First-principles data

Cs2SeF4Cl2 [I4/m], (101) surface, 5.8 Å film
functional: HISS+SOC
calculated bandgap energy: 4.5 eV

CdPb5S6 [C2/m]
functional: r²SCAN
hole eff. mass (directional harmonic avg.): 0.487 m_e
VRH shear modulus G: 27.57 GPa
isotropic Young's modulus in the Voigt–Reuss–Hill (VRH) scheme: 71.03 GPa
PbS–CdS mixing energy (Fm-3m endmembers as reference): 12.95 meV/atom
ν_VRH: 0.288
isotropic aggregate VP: 3.579 km s⁻¹

orthorhombic Ba2Bi2LiAgS2Se4 [Amm2]
functional: HSE06
calculated bandgap energy: 2.0 eV

Co2GaGe2 [P-3m1], (0001) surface, 18.9 Å film
functional: MACE-MPA-0 (machine-learned potential)
surface energy γ: 1.0 J/m²

(001)-oriented cubic MoPd12 surface [Im-3], 7.3 Å film
functional: WC
remark: doubtful
vacuum work function: 5.0 eV

Ti3Pt [Pm-3n], Au substituting for Ti, 1 in 24
functional: PBEsol
lattice parameter a: 4.983 Å
average nearest-neighbor distance at the 14-coordinate dopant site: 2.910 Å
per-atom volume change ΔV/V0: 0.083 %

(11-20)-oriented trigonal Ga3AlPAs3 surface [P3m1], 7.9 Å film
functional: HSE06
avg. NN distance rNN: 2.391 Å
geometric slab thickness excluding atomic radii: 6.476 Å
shortest interatomic distance: 2.301 Å

monoclinic AsS2 [C2]
functional: HISS
calculated bandgap energy: 3.1 eV